DFT results

compound, symmetry, system, theory, remark, result
MoNTa, P4/nmm, "Li substituting for Ta, 1-in-8 replacement", r2SCAN+rVV10, -, density of states within about 0.4 eV of the Fermi energy 0.309 states/eV per atom
Se4TaY, C2/c, -, AM05, doubtful: the gap is so narrow that the bands may be crossed or inverted, computed energy gap 0.04 eV
RuScTa2, Immm, "(010) face, 6.7 Å thick film", HISS, -, work function φ 4.61 eV
HgSe, Pmmn, "(100) face, 10.8 Å thick film", HISS+SOC, -, E_vac − E_CBM 4.67 eV
SrAsP2, P-1, -, rVV10, doubtful: it includes the strain energy of another functional's geometry, E_f -0.63 eV per atom
wolframite-type ScNbO4, P2/c, "Mo substituting for Nb, 1 in 4", r²SCAN, -, total spin magnetic moment of the cell 1 μ_B
AlGaIn4N6, P3, "neutral N vacancy (next to 1 Ga and 3 In), 36-site supercell, all Δμ = 0 relative to the elemental phases", GGA-PBEsol, -, formation energy 1.57 eV
Br6CrMgRb, -, "(11-20) thin film, thickness t ≈ 10 Å", WC, -, E_vac − E_CBM 5.27 eV